Simulation summary

Mg₅Se₃S₂ [C2]
functional: r2SCAN+rVV10
net magnetization: 0.00 μB per atom

MgCoSnS₃ [Pnma]
functional: r2SCAN
net magnetization: 0.00 μB per atom

CoPtGa2Te6 [Pm]
functional: r2SCAN+rVV10
net magnetization: 0.00 μB per atom

calcium ferrite-type NaMn₂O₄
functional: r2SCAN+U
net magnetization: 1.00 μB per atom

RhRu₂O₆ [P4₂/mnm]
functional: r2SCAN
net magnetization: 0.00 μB per atom

Ga₂SnO₃ [P2/m]
functional: r2SCAN+rVV10
net magnetization: 0.00 μB per atom

Cu2FeGaS4 [I-42m]
functional: HSEsol
net magnetization: 0.00 μB per atom

Ni4Co3V9B18N18Cl32 [P3m1]
functional: r2SCAN+rVV10
remark: the magnetic order is undecided
net magnetization: 0.12 μB per atom

Ti3PtP2 [Pnma]
functional: r2SCAN+rVV10
net magnetization: 0.00 μB per atom

SrAg₂SnO₄ [C2/c]
functional: r2SCAN
net magnetization: 0.00 μB per atom